Relaxed structures from a DFT study of atomic I adsorbed on Al-terminated NiAl(100)

They can include metastable forms and reference structures, such as a clean host or a free molecule. Learned potentials proposed many of the starting structures, and made any amorphous part.

A slab (Al48INi36), relaxed in rev-vdW-DF2 with the first 48 atoms held:
85
Lattice="10.3862 0 0 -3.9947 9.5872 0 0 0 25" pbc="T T F"
Al 1.997 0.4 6
Al 5.992 1.198 6
Al -0.399 1.997 6
Al 3.595 2.796 6
Al 7.59 3.595 6
Al 1.198 4.394 6
Al 5.193 5.193 6
Al -1.198 5.992 6
Al 2.796 6.791 6
Al 6.791 7.59 6
Al 0.399 8.389 6
Al 4.394 9.188 6
Ni 0 0 7.44
Ni 3.995 0.799 7.44
Ni 7.989 1.598 7.44
Ni 1.598 2.397 7.44
Ni 5.593 3.196 7.44
Ni -0.799 3.995 7.44
Ni 3.196 4.794 7.44
Ni 7.19 5.593 7.44
Ni 0.799 6.392 7.44
Ni 4.794 7.19 7.44
Ni -1.598 7.989 7.44
Ni 2.397 8.788 7.44
Al 1.997 0.4 8.881
Al 5.992 1.198 8.881
Al -0.399 1.997 8.881
Al 3.595 2.796 8.881
Al 7.59 3.595 8.881
Al 1.198 4.394 8.881
Al 5.193 5.193 8.881
Al -1.198 5.992 8.881
Al 2.796 6.791 8.881
Al 6.791 7.59 8.881
Al 0.399 8.389 8.881
Al 4.394 9.188 8.881
Ni 0 0 10.321
Ni 3.995 0.799 10.321
Ni 7.989 1.598 10.321
Ni 1.598 2.397 10.321
Ni 5.593 3.196 10.321
Ni -0.799 3.995 10.321
Ni 3.196 4.794 10.321
Ni 7.19 5.593 10.321
Ni 0.799 6.392 10.321
Ni 4.794 7.19 10.321
Ni -1.598 7.989 10.321
Ni 2.397 8.788 10.321
Al 1.991 0.429 11.771
Al 5.999 1.169 11.771
Al -0.389 2.013 11.78
Al 3.603 2.791 11.772
Al 7.619 3.6 11.771
Al 1.193 4.386 11.757
Al 5.201 5.188 11.772
Al -1.207 5.998 11.772
Al 2.802 6.8 11.756
Al 6.761 7.585 11.771
Al 0.391 8.395 11.772
Al 4.383 9.172 11.781
Ni 10.362 0.016 13.23
Ni 8.014 1.581 13.23
Ni 5.662 3.15 13.197
Ni 3.169 4.812 13.216
Ni 0.826 6.374 13.217
Ni -1.667 8.036 13.197
Ni 3.995 0.799 13.276
Ni 1.622 2.442 13.321
Ni -0.766 4.034 13.32
Ni 7.19 5.593 13.275
Ni 4.762 7.151 13.322
Ni 2.373 8.744 13.321
Al 1.976 0.418 14.619
Al 6.013 1.181 14.62
Al -0.399 1.998 14.631
Al 3.664 2.819 14.597
Al 7.615 3.583 14.619
Al 1.216 4.42 14.649
Al 5.199 5.12 14.598
Al -1.204 6.064 14.597
Al 2.78 6.767 14.647
Al 6.767 7.602 14.62
Al 0.33 8.366 14.597
Al 4.394 9.187 14.631
I 2.003 5.597 17.057
